DFT results

Crystal & Case & Theory & Remark & Result \\
\hline
H_i near the a-Al$_2$O$_3$/a-InGa$_3$Zn$_2$O$_8$ interface & amorphous InGa$_3$Zn$_2$O$_8$ layer, 1.4 Å away from interface 2, bonded to 1 oxygen when the charge is +1 and to 2 gallium when it is -1 & HISS & one site in one model; one charge is only metastable; the glass itself may hold the carrier; the same calculation in HSE06 missed its lab check & (+1/-1) charge transition level above the VBM of amorphous InGa$_3$Zn$_2$O$_8$ 4.32 eV \\
complex of a Ga vacancy and added H near the a-HfO$_2$/a-InGa$_3$Zn$_2$O$_8$ heterointerface & in the amorphous InGa$_3$Zn$_2$O$_8$, 3.0 Å away from interface 1 & r2SCAN & one site in one model; a metastable level in HSE06; the glass itself may hold the carrier; the passivant doesn't stay bonded at the defect; the defect moves or rebonds away from this site; includes a wider rearrangement of the stack; the same calculation in HSE06 missed its lab check & (+3/+2) charge transition level above the VBM of amorphous InGa$_3$Zn$_2$O$_8$ 0.50 eV \\